First-principles data

monoclinic NS [P2₁/c] | rev-vdW-DF2 (remark: doubtful: a label or description may not fit the structure that was computed) | lowest optical phonon at the zone centre (negative if imaginary): 97.86 cm⁻¹
rhombohedral Ga₃AlBP₅ [R3m], uniaxial strain ε = -2.25% along [112̄0] | GGA-PBEsol | energy relative to the unstrained cell: 4.222 meV/atom | uniaxial stress, positive in tension: -3.297 GPa
monoclinic RbAsCl₂F₂ [C2] | r2SCAN meta-GGA | highest zone-centre vibration of the computed cell: 667.8 cm⁻¹
SrMg6Ga2 [P4/mmm] | HSE06 hybrid DFT | bulk modulus: 39 GPa
rhombohedral RbIrSe₂ [R3m] | GGA-PBEsol | mean electron effective mass: 0.33 electron masses
tetragonal Ga₂AlBN₄ [P4̄2m], biaxial ε∥ = -0.75%, (001) plane | PBEsol+D3 | energy relative to the unstrained cell: 1.381 meV/atom | mean in-plane stress, positive in tension: -2.669 GPa
Ni6Cu2C [Fm-3m], on the lattice of Ni6Zn2C | HSE06 hybrid DFT | computed band gap: 0.00 eV
cubic CuAl₅O₈ [F4̄3m] | PBEsol+D3(BJ) | formation energy: -2.80 eV per atom
HP3-SiS₂ | GGA-PBEsol | bulk modulus: 27 GPa
tetragonal F [I4/m], at a pressure of 1 GPa | PBEsol+D3(BJ) | lowest optical phonon at the zone centre (negative if imaginary): -75.75 cm⁻¹
orthorhombic MgFeO₄ [Pnc2] | revTPSS | density of states within about 0.4 eV of the Fermi level: 0.172 states/eV per atom | spin polarisation near the Fermi level: 19.23 % | largest spin moment on one atom: 1.970 μB
orthorhombic ScMgLa₂ [Pmm2] | MS0 | formation energy: 0.04 eV per atom